Simulation summary

DFT-r2SCAN gives the Ta-V-Rh compound Ta5VRh2 [P-4m2] a width of hyperbolic range of 0.00 eV and a mean interband ε2 from 800 to 2500 nm of 59. DFT-r2SCAN predicts that AlB2-type B2U has a width of hyperbolic range of 0.00 eV and a mean interband ε2 from 800 to 2500 nm of 42. DFT-r2SCAN gives TmPdGa [Pnma] a width of hyperbolic range of 0.00 eV and a mean interband ε2 from 800 to 2500 nm of 40. DFT-r2SCAN predicts that the Ca-Y-Rh-Ga compound CaYRhGa [Amm2] has a width of hyperbolic range of 0.00 eV and a mean interband ε2 from 800 to 2500 nm of 40. DFT-r2SCAN predicts that the Y-Ag-Al compound Y3Ag2Al4 [C2/m] has a width of hyperbolic range of 0.00 eV and a mean interband ε2 from 800 to 2500 nm of 34. DFT-r2SCAN gives the Zr-Ni-Pd compound Zr4NiPd [Cmmm] a width of hyperbolic range of 0.00 eV and a mean interband ε2 from 800 to 2500 nm of 41. DFT-r2SCAN predicts that the Ti-Co compound Ti5Co [P63/mmc] has a width of hyperbolic range of 0.00 eV and a mean interband ε2 from 800 to 2500 nm of 54. DFT-r2SCAN predicts that Ru2Rh3 [C2/m] has a width of hyperbolic range of 0.00 eV and a mean interband ε2 from 800 to 2500 nm of 91. DFT-r2SCAN gives the Sr-Ga compound SrGa3 [P63/mmc] a width of hyperbolic range of 0.00 eV and a mean interband ε2 from 800 to 2500 nm of 33. DFT-r2SCAN gives the Ba-In-Sn compound Ba2In2Sn3 [C2/m] a width of hyperbolic range of 0.00 eV and a mean interband ε2 from 800 to 2500 nm of 37. DFT-r2SCAN predicts that the Ba-Pt-Zn compound Ba2Pt3Zn6 [P-62m] has a width of hyperbolic range of 0.00 eV and a mean interband ε2 from 800 to 2500 nm of 35. DFT-r2SCAN predicts that AgGa3 [Pmm2] has a width of hyperbolic range of 0.00 eV and a mean interband ε2 from 800 to 2500 nm of 62. DFT-r2SCAN predicts that LaMgPd4Sn2 [R-3m] has a width of hyperbolic range of 0.00 eV and a mean interband ε2 from 800 to 2500 nm of 27. DFT-r2SCAN gives the Ta-Nb compound Ta2Nb9 [C2/m] a width of hyperbolic range of 0.00 eV and a mean interband ε2 from 800 to 2500 nm of 12. DFT-r2SCAN predicts that the Ta-Nb-Ni compound Ta3Nb4Ni6 [R-3m] has a width of hyperbolic range of 0.00 eV and a mean interband ε2 from 800 to 2500 nm of 66. DFT-r2SCAN predicts that the Mg-In compound Mg3In [Pmmm] has a width of hyperbolic range of 0.00 eV and a mean interband ε2 from 800 to 2500 nm of 55. DFT-r2SCAN gives the Mg-Cu compound Mg4Cu3 [P6/mmm] a width of hyperbolic range of 0.00 eV and a mean interband ε2 from 800 to 2500 nm of 64. DFT-r2SCAN gives the Ta-Au compound Ta8Au [I4/mmm] a width of hyperbolic range of 0.00 eV and a mean interband ε2 from 800 to 2500 nm of 55. r²SCAN+rVV10 gives the Y-In-Bi compound YInBi2 [P4/mmm] a width of hyperbolic range of 0.00 eV and a mean interband ε2 from 800 to 2500 nm of 43. DFT-r2SCAN predicts that the Sr-Pt-Ga compound SrPtGa3 [I4mm] has a width of hyperbolic range of 0.00 eV and a mean interband ε2 from 800 to 2500 nm of 36. DFT-r2SCAN gives the Li-Ca-Al compound Li2Ca3Al [P-3m1] a width of hyperbolic range of 0.00 eV and a mean interband ε2 from 800 to 2500 nm of 28. DFT-r2SCAN predicts that the La-Pd-Au-Zn compound La2Pd3AuZn4 [P-4m2] has a width of hyperbolic range of 0.00 eV and a mean interband ε2 from 800 to 2500 nm of 38. DFT-r2SCAN predicts that Ca3Zn4Al7 [C2/m] has a width of hyperbolic range of 0.00 eV and a mean interband ε2 from 800 to 2500 nm of 47. DFT-r2SCAN predicts that nickel germanide (Ni3Ge2) [Pmma] has a width of hyperbolic range of 0.00 eV and a mean interband ε2 from 800 to 2500 nm of 39. DFT-r2SCAN gives the Cu-Au-Ga compound CuAu5Ga4 [C2/m] a width of hyperbolic range of 0.00 eV and a mean interband ε2 from 800 to 2500 nm of 59. DFT-r2SCAN gives Ba3Rh2Zn4 [C2/m] a width of hyperbolic range of 0.00 eV and a mean interband ε2 from 800 to 2500 nm of 31. DFT-r2SCAN gives the Y-Mg-Cu compound YMg3Cu [I4mm] a width of hyperbolic range of 0.00 eV and a mean interband ε2 from 800 to 2500 nm of 29. DFT-r2SCAN gives the Sr-Rh-Zn compound Sr2Rh2Zn15 [R-3m] a width of hyperbolic range of 0.00 eV and a mean interband ε2 from 800 to 2500 nm of 63. DFT-r2SCAN predicts that the Ca-Au-Zn compound Ca2Au3Zn [Cm] has a width of hyperbolic range of 0.00 eV and a mean interband ε2 from 800 to 2500 nm of 27. DFT-r2SCAN gives the Cu-Al compound CuAl [Pmmn] a width of hyperbolic range of 0.00 eV and a mean interband ε2 from 800 to 2500 nm of 45. r²SCAN+rVV10 gives calcium lanthanum yttrium telluride (Ca2LaYTe4) [P2/m] a width of hyperbolic range of 0.00 eV and a mean interband ε2 from 800 to 2500 nm of 3.1. DFT-r2SCAN gives the Sc-Mg-Hf compound Sc4Mg3Hf [P4/mmm] a width of hyperbolic range of 0.00 eV and a mean interband ε2 from 800 to 2500 nm of 36.